DFT results

formula, case, method, result
reactant complex of the gas-phase protolysis Ni(tmeda)ClF + HF → Ni(tmeda)F2 + HCl, triplet; tmeda: tetramethylethylenediamine, ωB97X-D3(BJ), hydrogen–chlorine distance for the bond that the reaction forms 5.06 Å; bond order (Mayer) of the H–Cl bond formed on going from reactants to products 0.00
the reactant complex of the gas-phase protolysis IrCl3 + HCOOH → Ir(HCOO)Cl2 + HCl, triplet, ωB97X-D3(BJ), hydrogen–chlorine distance for the bond that the reaction forms 1.93 Å; bond order (Mayer) of the H–Cl bond formed on going from reactants to products 0.23
transition state for the gas-phase protolysis reaction WO(CH₃O)₂Cl₂ + CH₃OH → WO(CH₃O)₃Cl + HCl, singlet path, ωB97X-D3(BJ), distance between the H and Cl atoms of the bond being made 1.43 Å; Mayer bond order of the forming H-Cl bond 0.68
protolytic elimination of HCl from SiCl₄ + CH₃SH to form SiCl₃SCH₃ in the gas phase, -, ωB97X-D3(BJ), H-Cl bond length in the second product (bond formed by the reaction) 1.28 Å; MBO(H–Cl) for the new bond in the second product 0.99
saddle point of the gas-phase Ti(CH₃)Cl₃ + (CH₃)₂NNH₂ → Ti(CH₃N(CH₃)NH)(CH₃)Cl₂ + HCl protolysis step, singlet path, ωB97X-D3(BJ), distance between the H and Cl atoms of the bond being made 1.78 Å; Mayer bond order of the forming H-Cl bond 0.41